DFT results

r2SCAN+rVV10 run on Ba₄Br₁₀Pb (space group Immm) finished: ⟨q_Bader⟩(Ba) = 1.58 e, ⟨q_Bader⟩(Pb) = 1.28 e, ⟨q_Bader⟩(Br) = -0.76 e
r2SCAN+rVV10 run on Ga₄Te₃ (space group Pnnm) finished: ⟨q_Bader⟩(Ga) = 0.44 e, ⟨q_Bader⟩(Te) = -0.58 e
DFT (r2SCAN) run on InTh (space group Pbcm) finished: ⟨q_Bader⟩(Th) = 1.13 e, ⟨q_Bader⟩(In) = -1.13 e
DFT (r2SCAN) run on CInNi₂Ru (space group P4/mmm) finished: ⟨q_Bader⟩(Ni) = 0.20 e, ⟨q_Bader⟩(Ru) = 0.02 e, ⟨q_Bader⟩(In) = 0.62 e, ⟨q_Bader⟩(C) = -1.04 e
r2SCAN+U+rVV10 run on CrI₆NaRb₂ (space group C2/m) finished: ⟨q_Bader⟩(Rb) = 0.85 e, ⟨q_Bader⟩(Na) = 0.85 e, ⟨q_Bader⟩(Cr) = 1.27 e, ⟨q_Bader⟩(I) = -0.64 e
DFT (r2SCAN) run on ZrNb2Al (space group P4/mmm) finished: ⟨q_Bader⟩(Zr) = 0.97 e, ⟨q_Bader⟩(Nb) = -0.16 e, ⟨q_Bader⟩(Al) = -0.65 e
DFT (r2SCAN) run on Cu₂Fe₃Pd₄ (space group C2/m) finished: ⟨q_Bader⟩(Fe) = 0.64 e, ⟨q_Bader⟩(Pd) = -0.46 e, ⟨q_Bader⟩(Cu) = -0.04 e
DFT (r2SCAN) run on DyCd3 (space group Cmcm) finished: ⟨q_Bader⟩(Dy) = 1.43 e, ⟨q_Bader⟩(Cd) = -0.48 e
r2SCAN+rVV10 run on C₁₂H₁₂F₆N₂O₄Si (space group P2₁/c) finished: ⟨q_Bader⟩(N) = -1.36 e, ⟨q_Bader⟩(H) = 0.32 e, ⟨q_Bader⟩(Si) = 3.41 e, ⟨q_Bader⟩(C) = 0.46 e, ⟨q_Bader⟩(O) = -1.22 e, ⟨q_Bader⟩(F) = -0.86 e
DFT (r2SCAN) run on NaNb10O18 (space group P21/c) finished: ⟨q_Bader⟩(Na) = 0.92 e, ⟨q_Bader⟩(Nb) = 2.16 e, ⟨q_Bader⟩(O) = -1.25 e
r2SCAN+rVV10 run on In4SnBr6 (space group P4/mnc) finished: ⟨q_Bader⟩(In) = 0.72 e, ⟨q_Bader⟩(Sn) = 1.13 e, ⟨q_Bader⟩(Br) = -0.67 e
DFT (r2SCAN) run on CoMo₂S₄ (space group C2/c) finished: ⟨q_Bader⟩(Co) = 0.90 e, ⟨q_Bader⟩(Mo) = 1.24 e, ⟨q_Bader⟩(S) = -0.85 e
DFT (r2SCAN) run on LaMnN₂ (space group P1) finished: ⟨q_Bader⟩(La) = 1.85 e, ⟨q_Bader⟩(Mn) = 1.30 e, ⟨q_Bader⟩(N) = -1.57 e
DFT (r2SCAN) run on NSc₂Zn (space group Cmcm) finished: ⟨q_Bader⟩(Sc) = 1.59 e, ⟨q_Bader⟩(Zn) = -1.17 e, ⟨q_Bader⟩(N) = -2.00 e
DFT (r2SCAN) run on NiP₂PdSr₂ (space group P6̄m2) finished: ⟨q_Bader⟩(Sr) = 1.41 e, ⟨q_Bader⟩(Ni) = -0.21 e, ⟨q_Bader⟩(Pd) = -0.57 e, ⟨q_Bader⟩(P) = -1.02 e
DFT (r2SCAN) run on Sr2SiN2 (space group Cmce) finished: ⟨q_Bader⟩(Sr) = 1.46 e, ⟨q_Bader⟩(Si) = 1.41 e, ⟨q_Bader⟩(N) = -2.16 e